* Ru at the Σ3 (111)[1-10] symmetric tilt grain boundary in bcc Mo, one solute atom per 0.69 nm²: PBEsol (remark: the same calculation in r2SCAN missed its lab check) E_seg,min (from a bulk Mo substitutional site, negative if bound) -1.12 eV